single Cr atom on freestanding pristine monolayer InSe / rev-vdW-DF2 on r²SCAN+rVV10 geometries (remark: not checked against measurements; the top is a crossing of two electronic states) / barrier to pass through the sheet from where it lands 0.67 eV / barrier to pass through the sheet from its deepest site 0.81 eV
one Cs atom on free-standing monolayer 1H-MoSe2 with two Se vacancies, one in each face and as close as they can be / RPBE on r²SCAN+rVV10 geometries (remark: not checked against measurements; assumes that the spin changes freely) / barrier to pass through the sheet from where it lands 6.24 eV
Au (single atom) / free-standing pristine 1L 1H-WSe2 / r²SCAN+rVV10 (remark: not checked against measurements) / barrier to pass through the sheet from where it lands 4.33 eV
one Mo atom on free-standing monolayer 1H-MoS2 with a 21.8° tilt boundary of pentagons and heptagons, with S-S bonds / r²SCAN+rVV10 (remark: not checked against measurements; the atom falls into the opening, which then holds it; leaving the opening costs more) / barrier to pass through the sheet from where it lands 0.00 eV
lone Pt atom on a substrate-free pristine 1T-HfS2 single layer / r²SCAN+rVV10 (remark: not checked against measurements; may not be converged) / barrier to pass through the sheet from where it lands 2.36 eV
one Ti atom on free-standing pristine hexagonal bilayer SiO2 / RPBE on r²SCAN+rVV10 geometries (remark: not checked against measurements) / barrier to pass through the sheet from where it lands 0.91 eV
lone Pd adatom on suspended monolayer graphene with a Stone-Wales defect / HSE06+rVV10 on r²SCAN+rVV10 geometries (remark: not checked against measurements; the highest hop lies on one face, not in the crossing; assumes that the spin changes freely) / barrier to pass through the sheet from where it lands 5.17 eV
single Al atom on suspended single-layer 1H-TaS2 with one V_S in the top face / r²SCAN+rVV10 on rev-vdW-DF2 geometries (remark: not checked against measurements; noisy, as this method makes the sheet falsely magnetic) / barrier to pass through the sheet from where it lands (from above) 3.01 eV / barrier to pass through the sheet from where it lands (from below) 2.59 eV
Cs (single atom) / free-standing pristine 1L 1H-NbS2 / rev-vdW-DF2 (remark: not checked against measurements) / barrier to pass through the sheet from where it lands 13.80 eV
isolated iridium atom on a free-standing hexagonal BN monolayer with a divacancy / r²SCAN+rVV10 (remark: not checked against measurements; leaving the opening costs more) / barrier to pass through the sheet from where it lands 0.67 eV
one Hf atom on free-standing pristine monolayer InSe / RPBE on r²SCAN+rVV10 geometries (remark: not checked against measurements; the atom pulls one of the sheet's from its place) / barrier to pass through the sheet from where it lands 1.34 eV
single Bi atom on suspended graphene with a hexavacancy (one C6 ring missing) whose 6 rim atoms are each saturated with one F / RPBE on r²SCAN+rVV10 geometries (remark: not checked against measurements; a trap on the path costs more to leave; the highest hop lies on one face, not in the crossing) / barrier to pass through the sheet from where it lands 1.36 eV
one Ni atom on a free-standing 1H-MoSe2 sheet with a MoSe3 vacancy complex cut from the top side, three Se neighbours of the missing Mo being absent / rev-vdW-DF2 on r²SCAN+rVV10 geometries (remark: not checked against measurements; the top is a crossing of two electronic states; assumes that the spin changes freely; leaving the opening costs more) / barrier to pass through the sheet from where it lands (from above) 0.12 eV / barrier to pass through the sheet from where it lands (from below) 0.07 eV
one Zn atom on free-standing monolayer 1H-MoS2 with Re in place of one Mo / r²SCAN+rVV10 (remark: not checked against measurements) / barrier to pass through the sheet from where it lands 4.06 eV
single Ru atom on freestanding 1H-WS2 monolayer with two adjacent S vacancies in the top S layer / HSE06+rVV10 on r²SCAN+rVV10 geometries (remark: not checked against measurements; assumes that the spin changes freely) / barrier to pass through the sheet from where it lands (from above) 3.67 eV / barrier to pass through the sheet from where it lands (from below) 1.23 eV
one Cr atom on suspended single-layer 1T-SnS2 with a closest-spaced pair of V_S, one per face / rev-vdW-DF2 on r²SCAN+rVV10 geometries (remark: not checked against measurements) / barrier to pass through the sheet from where it lands 1.69 eV / barrier to pass through the sheet from its deepest site 2.88 eV
one Y atom on free-standing monolayer 1T-PtSe2 with one Pt vacancy / HSE06+rVV10 on r²SCAN+rVV10 geometries (remark: not checked against measurements; may not be converged; the atom pulls one of the sheet's from its place; a trap on the path costs more to leave; leaving the opening costs more) / barrier to pass through the sheet from where it lands (from above) 4.04 eV / barrier to pass through the sheet from where it lands (from below) 1.34 eV
lone calcium atom on a free-standing one-layer 1H-WS2 membrane with one vacant S column (two S atoms missing) / HSE06+rVV10 on r²SCAN+rVV10 geometries (remark: not checked against measurements) / barrier to pass through the sheet from where it lands 7.14 eV
W adatom on free-standing bicrystalline graphene with a pentagon-heptagon tilt boundary, θ = 21.8° / HSE06+rVV10 on r²SCAN+rVV10 geometries (remark: not checked against measurements; assumes that the spin changes freely) / barrier to pass through the sheet from where it lands 3.38 eV
single Ir atom on freestanding pristine monolayer InSe / r²SCAN+rVV10 (remark: not checked against measurements; a trap on the path costs more to leave) / barrier to pass through the sheet from where it lands 0.73 eV
one Na atom on free-standing monolayer h-BN with a single B vacancy / rev-vdW-DF2 on r²SCAN+rVV10 geometries (remark: not checked against measurements; leaving the opening costs more) / barrier to pass through the sheet from where it lands 3.02 eV
one Ag atom on a free-standing 1H-MoSe2 sheet with a MoSe3 vacancy complex cut from the top side, three Se neighbours of the missing Mo being absent / r²SCAN+rVV10 (remark: not checked against measurements; leaving the opening costs more) / barrier to pass through the sheet from where it lands (from above) 0.20 eV / barrier to pass through the sheet from where it lands (from below) 0.11 eV / barrier to pass through the sheet from its deepest site 0.27 eV
single Ga atom on suspended single-layer 1H-MoS2 with one V_S in the top face / HSE06+rVV10 on r²SCAN+rVV10 geometries (remark: not checked against measurements) / barrier to pass through the sheet from where it lands (from above) 4.91 eV / barrier to pass through the sheet from where it lands (from below) 4.54 eV
one Mo atom on free-standing pristine monolayer 1T-TiS2 / HSE06+rVV10 on r²SCAN+rVV10 geometries (remark: not checked against measurements) / barrier to pass through the sheet from where it lands 1.33 eV / barrier to pass through the sheet from its deepest site 1.85 eV